{"compound": "lutetium scandium fluoride LuSc₂F₉", "space_group": "No. 148", "method": "HSE06 hybrid DFT", "remark": "doubtful: it includes the strain energy of another functional's geometry", "energy of mixing from LuF3 and ScF3 in the P-3m1 structure [meV/atom]": 3.405}